Simulation summary

monoclinic hafnium oxide, complex of substitutional F on the O site and the H interstitial, on the O site with 3 Hf neighbours at a mean 2.08 Å, net spin 0 μB at charge 0 and 1 μB at charge -1 | hybrid DFT (HSE06) (remark: one charge is never the lowest (negative U); such values missed their lab check) | relaxation energy (charge 0, from the geometry of charge -1): 1.02 eV | Huang Rhys factor (charge 0, from the geometry of charge -1): 26 | effective phonon energy (charge 0, along the 0/-1 configuration coordinate): 33 meV | effective phonon energy (charge -1, along the 0/-1 configuration coordinate): 29 meV
diamond cubic silicon, Y interstitial, net spin 1 μB at charge +2 and 2 μB at charge +1 | HISS (remark: the spin is unsure; such values missed their lab check) | relaxation energy (charge +2, from the geometry of charge +1): 0.07 eV | Huang Rhys factor (charge +2, from the geometry of charge +1): 2.6 | effective phonon energy (charge +2, along the +2/+1 configuration coordinate): 28 meV | relaxation energy (charge +1, from the geometry of charge +2): 0.07 eV | Huang Rhys factor (charge +1, from the geometry of charge +2): 2.4 | effective phonon energy (charge +1, along the +2/+1 configuration coordinate): 27 meV